Calculations on LaSnBi [P4/nmm] with r2SCAN+rVV10 yield a weighted surface energy γ̄ (Wulff shape) of 0.65 J/m2, an equilibrium crystal shape (ECS) flatness of 1.09, an equilibrium crystal shape (ECS) elongation of 1 and an energy of formation of a 5 nm nanocrystal of -0.576 eV per atom.
With r2SCAN+rVV10, we obtain for Mg2Cu3Zn [P-3m1] a V/N of 13.9 A^3/atom.
With r²SCAN, we obtain for AgAuSe [Cmcm] a formation energy of -0.11 eV per atom.
With RPBE, we obtain for the (31-2) surface of Ta2Nb3C4 [C2/m] a H adsorption energy (RPBE) of -0.42 eV.
With r²SCAN, we obtain for ErSiH [Cmcm] a formation energy of -0.77 eV per atom.
Calculations on Pb7Ni8GeI8O48 [P1] with HSE yield a computed energy gap of 1.74 eV.
Calculations on Rh2Zn2B [Cmcm] with r²SCAN (remark: another defect is cheaper) yield a lowest formation energy of an AB + BA antisite defect pair of 1.35 eV.
Calculations on chalcopyrite ZnGeSb2 with r²SCAN yield an incompressibility of 53 GPa.